Computed values

full-Heusler AlCo2Mn, biaxially strained by +0.8% in the (110) plane / MACE-MPA-0 (machine-learned potential) / volume per atom 12 Å^3/atom